Simulation summary

According to an independent-particle absorption spectrum (r2SCAN+rVV10, shifted to HSE06's gap), BiBr5Ca4 (space group C2/m, no. 12) (gap: HSE06, wavelength: 589, thickness: 500) has a theoretical absorption onset relative to the band gap of 0.05 eV, a spread in the absorption edge across light polarizations of 1.30 eV, an absorption coefficient at 589 nm of 3.59 per μm, a theoretical maximum solar cell efficiency for a film 500 nm thick of 24.1 %, a real part of the complex refractive index at 589 nm of 2.17 and a birefringence at 589 nm of 0.033. According to an independent-particle absorption spectrum (r2SCAN+rVV10, shifted to HSE06's gap), BaBr4Cs2 (space group I-42d, no. 122) (gap: HSE06, wavelength: 589, thickness: 500) has a theoretical absorption onset relative to the band gap of 0.12 eV, a spread in the absorption edge across light polarizations of 0.30 eV, an absorption coefficient at 589 nm of 0.00 per μm, a theoretical maximum solar cell efficiency for a film 500 nm thick of 0.0 %, a real part of the complex refractive index at 589 nm of 1.80 and a birefringence at 589 nm of 0.012. At the an independent-particle absorption spectrum (r2SCAN+D4, shifted to HSE06's gap) level, LiH2PO4·H2O (space group P1) (gap: HSE06, wavelength: 589, thickness: 500) shows a theoretical absorption onset relative to the band gap of 1.03 eV, a spread in the absorption edge across light polarizations of 0.48 eV, an absorption coefficient at 589 nm of 0.00 per μm, a theoretical maximum solar cell efficiency for a film 500 nm thick of 0.0 %, a real part of the complex refractive index at 589 nm of 1.52 and a birefringence at 589 nm of 0.062. According to an independent-particle absorption spectrum (r2SCAN, shifted to HSE06's gap), LiMg2AlF8 (space group P312) (gap: HSE06, wavelength: 200, thickness: 500) has a theoretical absorption onset relative to the band gap of 0.04 eV, a real part of the complex refractive index at 200 nm of 1.42 and a birefringence at 200 nm of 0.010. At the an independent-particle absorption spectrum (r2SCAN, shifted to HSE06's gap) level, xenotime-type LaO4P (gap: HSE06, wavelength: 257, thickness: 500) shows a theoretical absorption onset relative to the band gap of 0.10 eV, a real part of the complex refractive index at 257 nm of 1.81 and a birefringence at 257 nm of 0.090. In experiments on LaO4P (monazite, P21/c), the refractive index is 1.787 (at 589 nm, middle principal value). At the an independent-particle absorption spectrum (r2SCAN+rVV10, shifted to HSE06's gap) level, C6Cs2IrLiN6 (space group Fm-3m, no. 225) (gap: HSE06, wavelength: 589, thickness: 500) shows a theoretical absorption onset relative to the band gap of 0.42 eV, a spread in the absorption edge across light polarizations of 0.00 eV, an absorption coefficient at 589 nm of 0.00 per μm, a theoretical maximum solar cell efficiency for a film 500 nm thick of 0.0 %, a real part of the complex refractive index at 589 nm of 1.73 and a birefringence at 589 nm of 0.000. According to an independent-particle absorption spectrum (r2SCAN+rVV10, shifted to HSE06's gap), SSe2Zr (space group P2_1/m, no. 11) (gap: HSE06, wavelength: 589, thickness: 500) has a theoretical absorption onset relative to the band gap of 0.38 eV, a spread in the absorption edge across light polarizations of 0.39 eV, an absorption coefficient at 589 nm of 5.02 per μm and a theoretical maximum solar cell efficiency for a film 500 nm thick of 21.2 %. According to an independent-particle absorption spectrum (r2SCAN, shifted to HSE06's gap), ferroelectric orthorhombic HfO2 (gap: HSE06, wavelength: 589, thickness: 500) has a theoretical absorption onset relative to the band gap of 0.33 eV, a spread in the absorption edge across light polarizations of 0.12 eV, an absorption coefficient at 589 nm of 0.00 per μm, a theoretical maximum solar cell efficiency for a film 500 nm thick of 0.0 %, a real part of the complex refractive index at 589 nm of 2.12 and a birefringence at 589 nm of 0.049. As measured, HfO2 (phase not stated) has a refractive index of 1.95 (infrared).